Simulation summary

Q: What does r2SCAN give for tetragonal ZrMgY2 (P4/mmm, #123)?
A: The magnetic moment is 0.00 μB per atom.

Task: estimate the r2SCAN result for cubic InNiNb (F-43m, #216).
Answer: CBM effective mass 0.43 m_0

Task: estimate the r2SCAN+rVV10 result for BaAu2Bi2 (P4/nmm).
Answer: ρλ product along the least favorable axis 54.9 ×10⁻¹⁶ Ω m²

Task: estimate the r2SCAN result for orthorhombic ordered CaGa0.5Al0.5 (Cmcm, #63).
Answer: cell volume per atom 24.6 Å³/atom

Task: estimate the r2SCAN result for KScF4 (C2/m).
Answer: shear modulus 21.2 GPa, modulus of elasticity in tension 53.7 GPa, Poisson's ratio σ 0.27, D_calc 2.65 g/cm3, modulus of hydrostatic compression 32.7 GPa and universal anisotropy index A^U 1.9

Task: estimate the r2SCAN result for tetragonal SnAl4Au3Y2 (P-4m2, #115).
Answer: real part of the dielectric constant at a wavelength of 633 nm 2.1 and imaginary part of the dielectric function at 633 nm 21

Task: estimate the r2SCAN result for monoclinic Cu2MgCa3 (C2/m, #12).
Answer: Fermi-level DOS projected onto Ca 3d orbitals (per eV per Ca atom) 0.61 and Fermi-level DOS projected onto Cu 3d orbitals (per eV per Cu atom) 0.057

Task: estimate the r2SCAN result for orthorhombic Sn2Ag5Mg2 (Amm2, #38).
Answer: theoretical bandgap 0.00 eV